Calculated properties

## bcc Mo(110)/Si/bcc Mo(110) junction with 3.6 Si atoms per nm², listed from the bottom up, close-packed rows parallel
r²SCAN results
remark: an idealized interface
mean Bader charge of the interlayer's Si atoms: -0.56 e
shortest Si-Mo distance: 2.71 Å